cyclo[C(C(CH₃)₂)CHCHC(CH₃)(O)CHCH]_ad → cyclo[C(C(CH₂)(CH₃))CHCHC(CH₃)(O)CHCH]_ad + H_ad on the (101̄1) surface of Ru
functional: optB88-vdW//rev-vdW-DF2
remark: the same calculation in rev-vdW-DF2 missed its lab check
ETS − EIS, with the adsorbed reactant as initial state: 0.48 eV

loss of one H atom from adsorbed CCHCH₂CCCH₂CHC to the Rh(211) surface, leaving CCHCH₂CCCHCHC* and H*
functional: r2SCAN+rVV10//rev-vdW-DF2
remark: the same calculation in rev-vdW-DF2 missed its lab check; the slab's lower magnetic state isn't used
ETS − EIS, with the adsorbed reactant as initial state: 0.53 eV